Simulation summary

Sr2CaPbO (space group P4/mmm, No. 123) by r²SCAN+rVV10 → ΔE_f -1.71 eV per atom
Sr2TaP2 (space group Pnma, No. 62) by r²SCAN → volume 26.2 A^3/atom
PdO2 (space group Pbcn) by r²SCAN → volume 10.4 A^3/atom
Ag2Bi2O3 (space group P4/nmm, No. 129) by r²SCAN+rVV10 → magnetic moment 0.00 μB per atom
Na3Cd4SbS8 (space group P-43m, No. 215) by HSE06 → calculated bandgap energy 1.57 eV
Fe2MoO6 (space group P63/m, No. 176) by r²SCAN+U → magnetic moment 0.00 μB per atom
CrFe3As3 (space group C2/m, No. 12) by r²SCAN+rVV10 (remark: the magnetic order is undecided) → maximum magnetic moment on an individual atom 2.96 μ_B, spontaneous magnetization 0.26 T, magnitude of the spin polarization at the Fermi level 9 %, lowest energy among non-FM spin configurations, referenced to FM -62 meV per magnetic atom
SrCoMoN3 (space group Cc, No. 9) by r²SCAN+rVV10 → crystal density 5.35 g cm⁻³, energy above the lowest-energy combination of other phases 96 meV per atom, atomisation energy per atom 5.18 eV per atom
RhRu2O6 (space group C2/m) by r²SCAN → volume 10.4 A^3/atom
Zr3Nb4N8 (space group Cm, No. 8) by r²SCAN → magnetic moment 0.00 μB per atom
Cs2VO(SO4)2 (space group Cc, No. 9) by r²SCAN+U+rVV10 → volume 16.3 A^3/atom
MnFe5B3 (space group Cmcm, No. 63) by r²SCAN → volume 9.4 A^3/atom
Zn2GaSbSe2 (space group P-3m1, No. 164) by r²SCAN+D4 → volume 25.2 A^3/atom
magnesium metagermanate (space group C2/m, No. 12) by r²SCAN → ΔE_f -2.26 eV per atom [measured: MgGeO3 (phase not stated): formation enthalpy -1208.3 kJ/mol (298 K)]
PdTa2O6 (space group Immm) by r²SCAN+rVV10 → crystal density 8.57 g cm⁻³, atomisation energy per atom 6.74 eV per atom
RuB3 (space group P21/m) by r²SCAN → volume 8.4 A^3/atom
Pt2Ge3 (space group P21/c, No. 14), spin polarisation off by r²SCAN → ΔE_f -0.41 eV per atom
Ti8OsCu2Te (space group Cmcm, No. 63) by HSE06+D3 → magnetic moment 0.00 μB per atom
Ba3SrCa4Re8O24 (space group P1, No. 1) by HSE06 → calculated bandgap energy 3.35 eV
Sr2YFe3O8 (space group P4/mmm, No. 123) by the RPA on the spins' coupling (on r²SCAN+U's orbitals) → RPA energy gain of ferromagnetic over antiparallel alignment -252 meV per magnetic atom
In2SnO5 (space group P-1, No. 2) by r²SCAN+rVV10 → volume 12.3 A^3/atom
Fr2Te (010) surface (space group Pnma, No. 62) by r²SCAN+rVV10 → E_surf 0.29 J/m2
Gd2MoO5 (space group P21/c, No. 14) by r²SCAN → maximum magnetic moment on an individual atom 6.87 μ_B, spontaneous magnetization 0.00 T, lowest energy among non-FM spin configurations, referenced to FM -25 meV per magnetic atom
LaHfSbO6 (space group P21/m, No. 11) by r²SCAN+rVV10 → volume 14.1 A^3/atom